{"formula": "LaY₃Hf₂Zr₂O₁₄", "sg": "C2/m", "xc": "GGA-PBEsol", "volume [Å³/atom]": 13.1}
{"formula": "Co3Cu", "sg": "Pmmn", "xc": "HSE", "remark": "doubtful: the cell isn't fully relaxed", "volume [Å³/atom]": 12.1}
{"formula": "La₃AuZn₂(110) surface", "sg": "P4/mmm", "case": "7.9 Å film", "xc": "HSE", "work function φ [eV]": 3.08}
{"formula": "TiFe2Ga", "sg": "Fm-3m", "case": "(110) surface, 8.1 Å film", "xc": "LDA", "E_surf [J/m2]": 2.68}